crystal & symmetry & system & theory & remark & result \\
\hline
Fe6BSi2 & P31m & neutral antisite B on the Si sublattice, 27-atom cell, from the pure elements & r2SCAN+rVV10 & - & formation enthalpy 0.72 eV \\
BeHg3S4 & I-42m & Bi substituting for Hg (site 1 of 2), 1 in 24 & r2SCAN+D4 & doubtful & substitution energy 1.00 eV \\
Ti3InN & Cmmm & - & WC & - & DOS within ~0.4 eV of E_F 0.677 states/eV per atom \\
Mg3Zn4Cd2Se9 & Cm & - & r2SCAN & - & heat of formation -1.02 eV/atom \\
RbAgH2Br4 & I222 & - & GW (G0W0 from PBEsol) & - & calculated E_gap 4.73 eV \\
Mo9NiSi6 & C2 & neutral antisite Si on the Mo sublattice (15-fold site), 32-atom cell & r2SCAN & - & DOS within ~0.4 eV of E_F 0.576 states/eV per atom \\
Ca2SnSe4 & Pbam & Br substituting for Se (next to 4 Ca and 1 Sn), 1 in 16 & r2SCAN & - & length of lattice vector a 7.426 Å; unit cell dimension b 12.07 Å; lattice parameter c 4.134 Å; mean distance between the dopant and its 5 nearest neighbours 2.998 Å; relative change in volume per atom 0.747 % \\
RhCo & P4/mmm & (110) surface, 9.2 Å film & HSE06 & doubtful: it includes the strain energy of another functional's geometry & surface energy 1.87 J/m2 \\
TiPdCuIn & F-43m & (110) surface, 8.9 Å film & TASK & - & DOS within ~0.2 eV of E_F 0.606 states/eV per atom \\
A15 Mo3Ge & - & vanadium substituting for Mo, 1 in 24 & r2SCAN+SOC & - & DOS within ~0.4 eV of E_F 0.485 states/eV per atom \\
Sr & Im-3m & - & PBEsol & - & DOS within ~0.2 eV of E_F 1.140 states/eV per atom; average v_F 2.863 10⁵ m/s \\
Mg2Pd4In3 & P-3m1 & Au substituting for Pd (14-fold site), 1 in 16 & PBEsol & - & substitution energy 0.38 eV \\
LaPdAl11 & P-1 & neutral Al vacancy (next to 9 Al, 2 La and 1 Pd), 26-atom cell & PBEsol & - & DOS within ~0.4 eV of E_F 0.441 states/eV per atom \\
InGaAlSb3 & Amm2 & - & PET-OMat-S (machine-learned potential) & without LO-TO splitting & maximum zone-center phonon frequency (no LO-TO splitting) 166 cm-1 \\
TaMoB & Cmcm & (001) facet, 4.7 Å film & SevenNet-0 (machine-learned potential) & - & surface energy 2.97 J/m2 \\
CsIBr2 & R-3m & (10-10) facet, 14.8 Å film & HSE06 & - & valence band maximum below the vacuum level 6.57 eV \\
Nb3Si5C8 & P3m1 & Sb substituting for Si (site 5 of 5), 20% Sb & HSEsol & - & DOS within ~0.4 eV of E_F 0.231 states/eV per atom \\
Li2CdSiO4 & Pmn21 & Bi substituting for Si, 1 in 4 & r2SCAN & doubtful: two programs disagree under PBEsol & substitution energy 8.10 eV \\
Nb3Mo2Ru & Cmmm & (010) facet, 13.5 Å film & r2SCAN & - & work function 4.31 eV \\
YPdAs & P4/nmm & neutral interstitial N, 24-atom cell & r2SCAN+SOC & - & DOS within ~0.4 eV of E_F 0.304 states/eV per atom \\
Mg4La2PtCu & Amm2 & - & mBEEF & - & DOS within ~0.2 eV of E_F 0.545 states/eV per atom \\
MgZn3V2O8 & R-3m & - & BEEF-vdW & doubtful: it includes the strain energy of another functional's geometry & heat of formation -1.99 eV/atom \\
Y3Pd4Ga4 & C2/m & Pb substituting for Ga, 1 in 12 & r2SCAN & - & substitution energy 0.98 eV \\
SrPdSi3 & Fmm2 & - & PET-MAD-S 1.6 (machine-learned potential) & - & atomic volume 18.6 Å³/atom \\